First-principles data

InGaP2 [P3m1] (under biaxial strain of +0.8% in the (0001) plane) was studied in PBE, where its strain normal to the (0001) plane equals -0.335 %.
Within PBEsol, ZnSiN2 [R3m] (under biaxial strain of +2.4% in the (0001) plane) is found to have a strain normal to the (0001) plane of -1.215 %.
Hf2ZrSSe5 [P3m1] (under biaxial strain of +1% in the (0001) plane) was studied in PBE+D3(BJ), where its strain normal to the (0001) plane equals -0.409 %.
Within r2SCAN, gaspéite (NiCO3) (under biaxial strain of -0.5% in the (0001) plane) is found to have a strain normal to the (0001) plane of 0.499 %.
LaY3O6 [R3] (under biaxial strain of -1.5% in the (0001) plane) was studied in PBEsol, where its strain normal to the (0001) plane equals 1.772 %.
Within rev-vdW-DF2, SnBi4Te7 [P-3m1] (under biaxial strain of +1.2% in the (0001) plane) is found to have a strain normal to the (0001) plane of -1.344 %.
lonsdaleite (C) [P63/mmc] (+2% biaxial strain in the (0001) plane) was studied in PBEsol, where its strain normal to the (0001) plane equals -0.047 %.
melonite (NiTe2) (under biaxial strain of +1% in the (0001) plane) was studied in PBE+D3(BJ), where its strain normal to the (0001) plane equals -1.051 %.
InCu3O2 [R-3m] (under biaxial strain of +0.8% in the (0001) plane) was studied in PBEsol, where its strain normal to the (0001) plane equals -0.953 %.
Within PBE, SnGe7Si2 [R3m] (under biaxial strain of +1.5% in the (0001) plane) is found to have a strain normal to the (0001) plane of -0.578 %.
ScInGa2O6 [R3] (under biaxial strain of +0.75% in the (0001) plane) was studied in PBE, where its strain normal to the (0001) plane equals -0.605 %.
Within LDA, HfTiTaN3 [P-3m1] (under biaxial strain of +1.5% in the (0001) plane) is found to have a strain normal to the (0001) plane of -1.454 %.
Within PBE+D3(BJ), VSn4S9Se [P3m1] (under biaxial strain of +2.4% in the (0001) plane) is found to have a strain normal to the (0001) plane of -2.594 %.
Within PBEsol, W4MoN5 [P-6m2] (under biaxial strain of +1% in the (0001) plane) is found to have a strain normal to the (0001) plane of -0.733 %.
InAl3N4 [P3m1] (under biaxial strain of -2% in the (0001) plane) was studied in PBEsol, where its strain normal to the (0001) plane equals 1.137 %.
Within rev-vdW-DF2, Ge5S4Se6 [P-3m1] (under biaxial strain of +2.4% in the (0001) plane) is found to have a strain normal to the (0001) plane of -2.853 %.
Within r2SCAN, stumpflite (PtSb) (under biaxial strain of +2% in the (0001) plane) is found to have a strain normal to the (0001) plane of -1.541 %.
Al2InGaO6 [R3] (under biaxial strain of -2% in the (0001) plane) was studied in PBE, where its strain normal to the (0001) plane equals 1.308 %.
Within PBEsol, Co2Cu [P-3m1] (-2% biaxial strain in the (0001) plane) is found to have a strain normal to the (0001) plane of 1.156 %.
MgZn4S3Se2 [R3m] (under biaxial strain of -2.4% in the (0001) plane) was studied in PBEsol, where its strain normal to the (0001) plane equals 1.647 %.
Within PBEsol, HfWCSi [R3m] (under biaxial strain of -2% in the (0001) plane) is found to have a strain normal to the (0001) plane of 2.543 %.
Within rev-vdW-DF2, WMo3Te8 [P-6m2] (under biaxial strain of +2.4% in the (0001) plane) is found to have a strain normal to the (0001) plane of -1.242 %.
Within rev-vdW-DF2, h-BN [P63/mmc] (-2.25% biaxial strain in the (0001) plane) is found to have a strain normal to the (0001) plane of -0.406 %.
InAlAsSb [R3m] (under biaxial strain of -3.6% in the (0001) plane) was studied in PBE, where its strain normal to the (0001) plane equals 1.988 %.
YSc5N6 [P-3m1] (+1.2% biaxial strain in the (0001) plane) was studied in PBEsol, where its strain normal to the (0001) plane equals -0.558 %.
Within PBEsol, In2GaAlN4 [P3m1] (under biaxial strain of -1% in the (0001) plane) is found to have a strain normal to the (0001) plane of 0.633 %.
Within PBE+D3(BJ), InGa3Te2Se2 [P3m1] (under biaxial strain of -4.5% in the (0001) plane) is found to have a strain normal to the (0001) plane of 3.208 %.
Sc4AlN5 [R-3m] (+3% biaxial strain in the (0001) plane) was studied in PBE, where its strain normal to the (0001) plane equals -1.182 %.
Ge2BiGaTe5 [P3m1] (-3% biaxial strain in the (0001) plane) was studied in rev-vdW-DF2, where its strain normal to the (0001) plane equals 2.787 %.
Sb2SeTe2 [R3m] (under biaxial strain of +1.6% in the (0001) plane) was studied in PBE+D3(BJ), where its strain normal to the (0001) plane equals -1.746 %.
GeSSe [P3m1] (-1.6% biaxial strain in the (0001) plane) was studied in PBE+D3(BJ), where its strain normal to the (0001) plane equals 1.477 %.
Within PBE, LuMnNi4In2 [R-3m] (under biaxial strain of -0.8% in the (0001) plane) is found to have a strain normal to the (0001) plane of 0.734 %.